MgO (Fm-3m), interstitial H, charge 0, spin 1/2, about Td symmetry, nucleus: Mg with 1 H at 1.87 Å and 6 O at 2.08 to 2.19 Å, 1.87 Å from the atom with the most spin, mean of 4 alike by PBEsol on HSE06 geometries (remark: this charge is never the stable one) -> quadrupole coupling eQVzz/h of ²⁵Mg -1.41 MHz, net spin on the atom (in its Voronoi cell) 0.002 electrons